DFT results

Task: estimate the DD-RSH-CAM result for a La_Si center in 3C-silicon carbide in F-43m, No. 216 (remark: this method missed its lab check on levels).
Answer: emission linewidth at room temperature for hole capture by the -1 charge state 0.45 eV

Q: What does CCSD(T)//PBE0-D3(BJ) give for the gas-phase reaction ZrCl4 → ZrCl3 + Cl (remark: not checked against measurements)?
A: The BDE_298 is 469.7 kJ mol⁻¹.

Task: estimate the r2SCAN result for an O atom (bonded to 3 In and 1 Zn; 2.81 Å from the defect) at an O vacancy holding one H (charge +1; as H on metal; the missing O was bonded to 2 In, 1 Ga and 1 Zn; nearest metals Ga at 2.0 Å, In at 2.3 Å, In at 2.5 Å, Zn at 2.5 Å and In at 3.4 Å) in amorphous In-Ga-Zn oxide (In:Ga:Zn = 5:1:3) (remark: such values missed their lab check; a learned potential made the glass).
Answer: C_Q (e²qQ/h) of ¹⁷O -3.40 MHz and quadrupole asymmetry parameter η 0.88

Q: What does PBEsol on HSE06 geometries give for the (Fe_Ga–V_N) defect complex in wurtzite gallium nitride (charge 0, spin 2, about Cs symmetry, nucleus: Ga with 4 N at 1.92 to 1.96 Å, 3.16 Å from the atom with the most spin, mean of 4 alike) (remark: the isotropic part lacks core polarization)?
A: The Fermi contact term for ⁶⁹Ga is 12.3 MHz and the b(⁶⁹Ga) (axial hf term, A∥ = a + 2b) is 1.17 MHz.

Task: estimate the ωB97M-V//r2SCAN+rVV10 result for the reaction GeH4(g) + Cl* → H* + GeH3Cl(g) (exchange with a surface group; the two bonds swap partners) at a surface Ge atom on Cl-covered Ge(110) (1.36 nm² cell) (remark: not checked against measurements; includes the strain of a crowded layer).
Answer: reactant adsorption energy (negative if bound) -0.22 eV, reaction energy after desorption of the gaseous product, relative to the separated reactants -0.37 eV and E(adsorbed products) − E(separated reactants), before desorption 0.70 eV

Q: What does a collision-limit estimate on PBE0-D3(BJ) give for the gas-phase reaction SiH3(OPh) → SiH3 + OPh (remark: not checked against measurements)?
A: The log10 of an upper bound on the high-pressure rate constant in s⁻¹ at 200 °C is -21.8, the log10 of an upper bound on the high-pressure rate constant in s⁻¹ at 300 °C is -14.7 and the log10 of an upper bound on the high-pressure rate constant in s⁻¹ at 400 °C is -9.8.

Q: What does HSE06 give for Zn and Zr co-doped wurtzite AlN (8.33% and 8.33% of cation sites, respectively) (relaxed lattice parameters and positions (zero stress), one Al40Zn4Zr4N48 SQS, no configurational averaging) (remark: this method missed its lab check)?
A: The computed energy band gap (counting any defect levels) is 3.61 eV.

Q: What does ωB97M-V//PBE0-D3(BJ) give for the gas-phase reaction RuF5 + SiH4 → RuHF4 + SiH3F (remark: not checked against measurements; the reactants first form a complex; oxidative addition wasn't searched)?
A: The enthalpy of activation at 298 K (one step, relative to separated reactants) is -49.9 kJ mol⁻¹, the activation Gibbs energy ΔG‡ at 298 K and 1 bar for a single step, with separated reactants as the zero of energy is -7 kJ mol⁻¹, the activation Gibbs energy ΔG‡ at 500 K and 1 bar for a single step, with separated reactants as the zero of energy is 24 kJ mol⁻¹ and the activation Gibbs energy ΔG‡ at 700 K and 1 bar for a single step, with separated reactants as the zero of energy is 54 kJ mol⁻¹.